- Ti-Ga compound Ti3Ga4 (space group I4/mmm, tetragonal): r²SCAN volume 16.0 Å³/atom
- olivine-type Ca2SiSe4: r²SCAN volume 28.4 Å³/atom